compound; symmetry; method; remark; enthalpy of mixing ΔH_mix from the Pm-3m end members Fe3PtN and Fe3NiN [meV/atom]
Fe6NiPtN2; Fm-3m; SCAN; doubtful: it includes the strain energy of another functional's geometry; 1.614